Computed values

Task: estimate the TASK on r2SCAN geometries result for wz-CdSe (P6_3mc) with 2.78% Al substitution on the Cd sublattice, 4.9×10²⁰ cm⁻³ (periodic array of neutral dopants, at the undoped r2SCAN+rVV10 lattice, no spin-orbit coupling) (remark: not checked against measurements).
Answer: free-electron-to-donor ratio n/ND 1

Task: estimate the TASK on r2SCAN geometries result for wurtzite CdS (P63mc) with Br on 2.78% of the S sites (5.5×10²⁰ cm⁻³) (periodic array of neutral dopants, at the undoped r2SCAN+rVV10 lattice, no spin-orbit coupling) (remark: not checked against measurements).
Answer: free-electron-to-donor ratio n/ND 1

Q: What does HSE06 on r2SCAN geometries give for MgZnO2 (Pmc21) with Ga on 6.25% of the Mg sites (1.3×10²¹ cm⁻³) (ordered alloy, periodic array of neutral dopants, at the undoped r2SCAN lattice, no spin-orbit coupling) (remark: not checked against measurements)?
A: The free-electron-to-donor ratio n/ND is 1 and the theoretical bandgap of the undoped material is 3.844 eV.

Task: estimate the HSE06 on r2SCAN+rVV10 geometries result for Br-doped HfS2 (P3̅m1), 2.08% Br_S, 6.2×10²⁰ cm⁻³ (bulk layered crystal, periodic array of neutral dopants, at the undoped r2SCAN+rVV10 lattice, no spin-orbit coupling) (remark: not checked against measurements).
Answer: free-electron-to-donor ratio n/ND 1 and theoretical bandgap of the undoped material 1.855 eV

Task: estimate the LAK on r2SCAN geometries result for InAlP2 (P-4m2) with Te on 3.12% of the P sites (6.8×10²⁰ cm⁻³) (ordered alloy, periodic array of neutral dopants, at the undoped r2SCAN lattice, no spin-orbit coupling) (remark: not checked against measurements).
Answer: free-electron-to-donor ratio n/ND 1

Task: estimate the LAK on r2SCAN geometries result for Si-doped InAlP2 (P-4m2, 1.4×10²¹ cm⁻³, 12.5% of Al sites substituted) (ordered alloy, periodic array of neutral dopants, at the undoped r2SCAN lattice, no spin-orbit coupling) (remark: not checked against measurements).
Answer: free-electron-to-donor ratio n/ND 1

Q: What does LAK on r2SCAN geometries give for Si-doped GaAlAs2 (P-4m2, 1.4×10²¹ cm⁻³, 12.5% of Al sites substituted) (ordered alloy, periodic array of neutral dopants, at the undoped r2SCAN lattice, no spin-orbit coupling) (remark: not checked against measurements)?
A: The free-electron-to-donor ratio n/ND is 1.

Q: What does LAK on r2SCAN geometries give for the F-43m phase of ZnTe with Br-for-Te substitution at 6.25% of the Te positions (doping level 1.1×10²¹ cm⁻³) (periodic array of neutral dopants, at the undoped r2SCAN+rVV10 lattice, no spin-orbit coupling) (remark: not checked against measurements)?
A: The free-electron-to-donor ratio n/ND is 1.

Q: What does DFT-r2SCAN give for InN (P63mc) with Si on 2.78% of the In sites (8.9×10²⁰ cm⁻³) (periodic array of neutral dopants, at the undoped r2SCAN lattice, no spin-orbit coupling) (remark: not checked against measurements)?
A: The free-electron-to-donor ratio n/ND is 1.

Q: What does DFT-r2SCAN give for Re-substituted β-Ga2O3 (C2/m, Re on Ga sites, Re/(Re+Ga) = 8.33 at.%, 3.2×10²¹ cm⁻³) (periodic array of neutral dopants, site beside 6 O, at the undoped r2SCAN lattice, no spin-orbit coupling) (remark: not checked against measurements; one dopant per cell can't show mixed charge states; dopant states pin the Fermi level, so the carrier count is an estimate)?
A: The free-electron-to-donor ratio n/ND is 0.13.

Task: estimate the TASK on r2SCAN geometries result for α-phase Ga2O3 (space group R-3c) with 6.25% of the Ga atoms replaced by Si (2.6×10²¹ cm⁻³) (periodic array of neutral dopants, at the undoped r2SCAN lattice, no spin-orbit coupling) (remark: not checked against measurements).
Answer: free-electron-to-donor ratio n/ND 1

Task: estimate the LAK on r2SCAN geometries result for rutile GeO2 (P42/mnm) with Sb on 2.08% of the Ge sites (7.5×10²⁰ cm⁻³) (periodic array of neutral dopants, at the undoped r2SCAN lattice, no spin-orbit coupling) (remark: not checked against measurements).
Answer: free-electron-to-donor ratio n/ND 1